compound, space group, method, result, measured
TaBO4, I41/amd, r²SCAN, shear elastic modulus 171 GPa; elastic modulus 432 GPa, -
Al3BPN3, P3m1, r²SCAN, shear elastic modulus 133 GPa; elastic modulus 325 GPa, -
PON, I212121, r²SCAN, shear elastic modulus 60 GPa; elastic modulus 133 GPa, -
"W-4Re (ε_glide = −1%, ε_normal = +1%)", -, PBE in a virtual crystal, modulus of elasticity in shear 158 GPa; (C_11 − C_12)/2 166 GPa; Peierls-Nabarro (P-N) stress τPN 1.14 GPa, -
NaTaN2, R-3m, r²SCAN, shear elastic modulus 107 GPa; elastic modulus 258 GPa, -
PrZrN2, R-3m, r²SCAN, shear elastic modulus 129 GPa; elastic modulus 318 GPa, -
ZnBe2O3, Cc, r²SCAN, shear elastic modulus 104 GPa; elastic modulus 265 GPa, -
LiSiBO4, I-4, r²SCAN, shear elastic modulus 77 GPa; elastic modulus 184 GPa, -
MgF2, Pbcn, r²SCAN, shear elastic modulus 53 GPa; elastic modulus 136 GPa, "MgF2 (P42/mnm): Young's modulus = 137 GPa; MgF2 (rutile, P42/mnm): shear modulus = 55.06 GPa (polycrystal, 298 K, ultrasonic pulse)"
NaNdTi2O6, Pmn2_1, r²SCAN, shear elastic modulus 82 GPa; elastic modulus 210 GPa, -
ScOF, Fddd, r²SCAN, shear elastic modulus 40 GPa; elastic modulus 105 GPa, -
ordered Zr0.5Ti0.5O, P-6, r²SCAN, shear elastic modulus 128 GPa; elastic modulus 320 GPa, -
BaI2, Fm-3m, r²SCAN, shear elastic modulus 8 GPa; elastic modulus 21 GPa, -
AcBO3, P21/m, r²SCAN, shear elastic modulus 43 GPa; elastic modulus 113 GPa, -
LuInS3, Cmc2_1, r²SCAN, shear elastic modulus 15 GPa; elastic modulus 38 GPa, -
CuBe2O2F, Cmc2_1, r²SCAN, shear elastic modulus 76 GPa; elastic modulus 192 GPa, -